With ωB97M-V//ωB97X-D3(BJ), we obtain for the gas-phase dissociative electron attachment e⁻ + HfMeCl3 → HfMeCl2 + Cl⁻ (remark: not checked against measurements) a thermochemical reaction threshold ΔE(0 K) of 1.84 eV.
With ωB97M-V//ωB97X-D3(BJ), we obtain for the gas-phase dissociative electron attachment e⁻ + IrCp(NCMe) → IrCp⁻ + MeCN (NCMe: acetonitrile) (remark: not checked against measurements) a thermochemical reaction threshold ΔE(0 K) of 0.60 eV.
Calculations on the gas-phase dissociative electron attachment e⁻ + TiCl3(NMe2) → TiCl3 + NMe2⁻ with ωB97M-V//ωB97X-D3(BJ) (remark: not checked against measurements) yield a thermochemical reaction threshold ΔE(0 K) of 2.43 eV.
Calculations on the H⁻ + (CF3)2CCH⁺ ion-pair channel of gas-phase (CF3)2C=CH2 under electron impact (parent molecule: hexafluoroisobutene) with r2SCAN-D4//ωB97X-D3(BJ) (remark: not checked against measurements) yield a thermochemical reaction threshold ΔE(0 K) of 13.59 eV.
With CCSD(T)//ωB97X-D3(BJ), we obtain for e + MoI → Mo+ + I- + e (ion-pair production, gas phase) (remark: not checked against measurements) a thermochemical reaction threshold ΔE(0 K) of 6.67 eV.
Calculations on dissociative electron attachment to gas-phase Nb(NH2)3 producing Nb(NH2)2⁻ and NH2 with r2SCAN-D4//ωB97X-D3(BJ) (remark: not checked against measurements) yield a thermochemical reaction threshold ΔE(0 K) of 3.53 eV.
With r2SCAN-D4//ωB97X-D3(BJ), we obtain for the gas-phase DEA reaction CFBr2I + e⁻ → CBr2I + F⁻ (remark: not checked against measurements) a thermochemical reaction threshold ΔE(0 K) of 0.97 eV.
Calculations on the reaction Ge(OH)4(g) + e⁻ → Ge(OH)3(g) + OH⁻(g) with B2GP-PLYP-D3(BJ)//ωB97X-D3(BJ) (remark: not checked against measurements) yield a thermochemical reaction threshold ΔE(0 K) of 2.73 eV.
With B2GP-PLYP-D3(BJ)//ωB97X-D3(BJ), we obtain for the gas-phase dissociative ionization e⁻ + Ag(CNMe) → Ag⁺ + CNMe + 2 e⁻ (CNMe: methyl isocyanide) (remark: not checked against measurements) a thermochemical reaction threshold ΔE(0 K) of 7.85 eV.
With r2SCAN-D4//ωB97X-D3(BJ), we obtain for the gas-phase electron-impact dissociative ionization e + NI2 → NI⁺ + I + 2e (remark: not checked against measurements) a thermochemical reaction threshold ΔE(0 K) of 11.17 eV.
With ωB97M-V//ωB97X-D3(BJ), we obtain for the gas-phase dissociative electron attachment e⁻ + Zn(MeCp)2 → Zn(MeCp) + MeCp⁻ (remark: not checked against measurements) a thermochemical reaction threshold ΔE(0 K) of 0.90 eV.
With r2SCAN-D4//ωB97X-D3(BJ), we obtain for the electron-impact fragmentation of GeO(OH) gas into the cation Ge(OH)⁺ and the atomic anion O⁻ (remark: not checked against measurements) a thermochemical reaction threshold ΔE(0 K) of 9.82 eV.